Computed values

With rev-vdW-DF2, we obtain for BaPbO2 (Pmc21, No. 26) a volume of 20 Å³ per atom.